Computed values

HfO2(001) (monoclinic, hydroxylated, bridging OH at 7.6 nm⁻²), C atom (bonded to 3 F and C; C-F 1.33 to 1.37 Å, C-C 1.53 Å) of intact adsorbed hexafluoroacetylacetone (enol), surface coverage 0.95 nm⁻²; r²SCAN+rVV10 (remark: at best metastable, as a reacted form is lower); Δz above the uppermost heavy atom of the adsorbate-free surface: 2.6 Å
bare β-Si3N4 (0001) surface, F atom (bonded to C; F-C 1.39 Å; one of 3 alike) of intact adsorbed hexafluorobutadiene, surface coverage 0.67 nm⁻²; r²SCAN+rVV10 (remark: the surface is metastable, as it has a lower form; at best metastable, as a reacted form is lower); Δz above the uppermost heavy atom of the adsorbate-free surface: 2.1 Å